First-principles data

formula; space group; system; method; remark; result; observed
GeNa₄O₃; Cc, monoclinic; -; r²SCAN; -; hole mass (harmonic mean over directions) 1.859 m_e; -
iridium nickel ruthenium silicide (IrNiRuSi₆); Imm2, orthorhombic; -; PET-OMat-S (machine-learned potential); -; formation energy -0.4 eV per atom; -
ordered In₀.₇₅Ga₀.₂₅As; P3m1, trigonal; -; r²SCAN; -; bulk modulus 57 GPa; -
germanium nitride (Ge₃N₄); I4̄3d, cubic; -; r²SCAN; -; "density 5.755 g/cm³; mean distance to the nearest neighbour 1.847 Å; lattice constant a 6.812 Å; shortest distance from Ge to another atom 1.847 Å"; Ge3N4 (hexagonal): density 5.25 g/cm³ (powder, 298 K)
LiTl2InF6; Fm-3m; +1% uniaxial strain along [001]; vdW-DF2; -; computed band gap 3.9 eV; -
Ge5SiC2; R3m; +2% biaxial strain in the (0001) plane; PBEsol; -; "lattice constant a 3.652 Å; lattice constant c 35.64 Å; density 5.026 g/cm³; mean distance to the nearest neighbour 2.132 Å; shortest distance from C to its first shell of neighbours 1.980 Å; longest distance from C to its first shell of neighbours 2.188 Å"; -
calcium bismuth tantalum oxide (Ca₂BiTaO₆); I4/m, tetragonal; -; MACE-MPA-0 (machine-learned potential); -; formation energy -2.6 eV per atom; -
MgPr4Co; F-43m; -; PBE; -; volume 29 Å³ per atom; -
ordered NaGa₀.₅Al₀.₅O₂; C2/m, monoclinic; -; LDA; -; computed smallest direct gap 4.032 eV; -
Mg₃SeTe₂; I4̄m2, tetragonal; -; PBEsol; -; "lowest optical phonon at the zone centre (negative if imaginary) 45.74 cm⁻¹; mean electronic relative permittivity 5.406; long-wavelength refractive index (mean over directions) 2.325; birefringence (extraordinary less ordinary index) 0.009"; -
1T-HfSe2; P-3m1; -3% biaxial strain in the (0001) plane; PET-MAD-S 1.6+D3(BJ) (machine-learned potential); without LO-TO splitting; highest zone-center phonon frequency 237 cm⁻¹; -
potassium hexachlorotungstate(IV) (K₂WCl₆); Fm3̄m, cubic; -; rev-vdW-DF2; -; density of states within about 0.2 eV of the Fermi level 1.118 states/eV per atom; -
ordered Ba₀.₅Sr₀.₅ZrO₃; Cmmm, orthorhombic; -; rigid-ion Morse (force field); -; energy relative to the I-42m structure -0.47 meV/atom; -
indium aluminum arsenide (In₂AlAs₃); P3m1, trigonal; -3.6% uniaxial deformation along [112̄0]; PBEsol; -; "lattice constant a 4.207 Å; lattice constant c 10.37 Å; density 5.159 g/cm³; mean distance to the nearest neighbour 2.525 Å; shortest distance from In to its first shell of neighbours 2.583 Å; longest distance from In to its first shell of neighbours 2.634 Å"; -
mercury phosphide (Hg₂P₃); C2/m, monoclinic; -; PBEsol; -; mean distance from the Hg site to its 2 nearest neighbours 2.644 Å; -
lead cadmium selenide (PbCdSe₂); P6̄m2, hexagonal; -; r2SCAN+rVV10; doubtful: it includes the strain energy of another functional's geometry; formation energy -0.4 eV per atom; -
calcium cobalt oxide (CaCo₂O₄); Cmcm, orthorhombic; -; MS2; -; computed smallest direct gap 1.399 eV; -
cerium gold silicide (CeAu₄Si₂); Cmmm, orthorhombic; -; LDA (VWN); -; net magnetic moment 0.1 μB per atom; -
La6CdInC2; P4/mmm; +2.4% biaxial strain in the (110) plane; PBEsol; -; "lattice constant a 5.181 Å; lattice constant c 10.56 Å; density 6.361 g/cm³; mean distance to the nearest neighbour 2.800 Å; shortest distance from Cd to its first shell of neighbours 3.586 Å; longest distance from Cd to its first shell of neighbours 3.740 Å"; -
Sn2SeTe; P-6m2; -; PBEsol; -; computed band gap 0.0 eV; -
OP₂Si₂; Cmc2₁, orthorhombic; -; PBE; -; mean electron effective mass 0.47 electron masses; -
W3MoTe8; Imm2; -; rev-vdW-DF2; doubtful; mean electron effective mass 0.45 electron masses; -
delafossite CuAlO2; R-3m; -2.4% biaxial strain in the (0001) plane; rigid-ion Morse (force field); -; "energy relative to the unstrained cell 14.64 meV/atom; mean in-plane stress, positive in tension -10.45 GPa"; -
Ta4MoC5; R-3m; -; PET-MAD-S 1.6 (machine-learned potential); -; "shear modulus (Hill average) 140.3 GPa; Young's modulus (Hill average) 357.5 GPa; elastic constant C11 440.1 GPa; elastic constant C12 150.4 GPa; elastic constant C13 202.0 GPa; elastic constant C33 383.5 GPa"; -
ordered Hf₀.₂₅Zr₀.₂₅Ti₀.₅S₂; Pm, monoclinic; -; MACE-MPA-0 (machine-learned potential); without LO-TO splitting; highest zone-center phonon frequency 325 cm⁻¹; -
tantalum niobium nitride (Ta₂NbN₃); Ima2, orthorhombic; -; r2SCAN+rVV10; doubtful: it includes the strain energy of another functional's geometry; formation energy -1.4 eV per atom; -
ordered PdRuGe₀.₅Si₀.₅; P6̄m2, hexagonal; -; PBEsol; -; formation energy -0.2 eV per atom; -
monoclinic tungsten trioxide; P2₁/c, monoclinic; -2.4% isotropic strain within the (100) plane; PBEsol; -; strain normal to the (100) plane 1.083 %; -
intermetallic MgPb; P4/mmm, tetragonal; -; PBE; -; "lattice constant a 3.695 Å; lattice constant c 3.873 Å; density 7.272 g/cm³; mean distance to the nearest neighbour 3.252 Å; shortest distance from Pb to its first shell of neighbours 3.252 Å; longest distance from Pb to its first shell of neighbours 3.873 Å"; -
GeO₃Zr; Amm2, orthorhombic; -; PBE; -; mean electron effective mass 0.60 electron masses; -
barium tin titanium oxide (Ba₂SnTiO₆); P4/mmm, tetragonal; at 8 gigapascals; vdW-DF; -; mean electron effective mass 0.37 electron masses; -
alpha-PbO2-type titanium dioxide; -; -; PW91; doubtful; mean electron effective mass 2.03 electron masses; TiO2 (anatase, I41/amd): electron mass 1 m_e (approximate)